Crystal & Symmetry & System & Functional & Remark & Result \\
\hline
orthorhombic Ca2YAu3 & Cmmm & neutral Au_{Y} defect, 24-atom cell, from the pure elements & DFT (PBEsol) & - & E_f 0.70 eV \\
Sr2AuBi & - & (110) slab, about 8 Å thick, with As for the outermost Bi & HSE12s+SOC & - & ionization energy 2.93 eV \\
NbWGeSi3 & P4mm & neutral Si-on-Nb antisite, 24-atom cell & HISS & - & DOS near E_F (about ±0.4 eV) 0.221 states/eV per atom \\
tetragonal Ca4BiTe2I & I4/mmm & neutral Li_{i} defect, 32-atom cell, from the pure elements & r2SCAN meta-GGA & doubtful: it includes the strain energy of another functional's geometry & E_f 0.77 eV \\
monoclinic strontium tellurite & P2_1/c & S_{O} defect (site 3 of 3), 1 in 24 & SevenNet-l3i5 (machine-learned potential) & - & substitution energy E_sub 2.31 eV \\
trigonal PtCuBi2 & P-3m1 & - & SOGGA & - & DOS near E_F (about ±0.4 eV) 0.414 states/eV per atom \\
Mo3As & Pm-3n & - & PBEsol+DMFT & - & theoretical energy band gap 0.00 eV \\
LaYNi2Ge4 & Amm2 & - & SevenNet-0 (machine-learned potential) & - & formation energy per atom -0.77 eV atom⁻¹ \\
Ca3MgN & Pm-3m & Bi substituting for Mg, 1 in 8 & DFT (PBEsol) & - & substitution energy E_sub -2.58 eV \\
Ta2Nb2Ru & I4/mmm & (110) surface, 6.8 Å film & vdW-DF3-opt1 & doubtful: it includes the strain energy of another functional's geometry & surface energy 2.75 J/m2 \\
monoclinic ordered Li2SiTe0.5Se2S0.5 & Cm & - & PBE0-1/3 & doubtful: it includes the strain energy of another functional's geometry & excess enthalpy over a mechanical mixture of Cmc21 Li2SiSe2S and Cmc21 Li2SiTeSe2 11.56 meV per atom \\
hexagonal ordered LaNiGe0.5Si0.5 & P-6m2 & (11-20) facet, 8.1 Å film & MACE-MPA-0 (machine-learned potential) & - & surface energy 1.16 J/m2 \\